{"compound": "monoclinic Ni3Cu4(1 0 0)", "space_group": "C2/m", "system": "5.4-Å-thick slab", "method": "DFT-r2SCAN", "net moment [μB per atom]": 0.29}
{"compound": "CaRuSn", "system": "(100) film, about 9 Å thick (on the ordered crystal's own axes), with Y for the outermost Ca", "method": "rev-vdW-DF2", "density of states within about 0.2 eV of the Fermi level [states/eV per atom]": 0.707}
{"compound": "SrNiAl2", "space_group": "R-3m", "system": "(11-20) surface, 12.5 Å film", "method": "DFT-PBEsol", "density of states within about 0.2 eV of the Fermi level [states/eV per atom]": 0.757}
{"compound": "triclinic InSn5Ge6Si4", "space_group": "P1", "system": "intermediate defect pair", "method": "DFT-r2SCAN", "computed gap between filled and empty levels [eV]": 0.000}
{"compound": "Mg4MoW3N8", "space_group": "Imm2", "method": "SevenNet-0 (machine-learned potential)", "bulk modulus [GPa]": 248}
{"compound": "Rb2CdSnCl6", "space_group": "R-3", "system": "(10-10) surface, 6.6 Å film", "method": "DFT-HSE06", "computed band gap [eV]": 3.57}
{"compound": "Hg3Se2Te", "space_group": "Cc", "system": "(010) surface, 13.3 Å film", "method": "DFT-HSE06", "computed smallest direct gap [eV]": 0.869}
{"compound": "fergusonite YNbO4", "space_group": "C2/c", "system": "lead atom occupying a niobium lattice site, 1/4 substitution", "method": "DFT-r2SCAN", "net spin moment of the cell [μB]": 1, "largest spin moment on one atom [μB]": 0.190}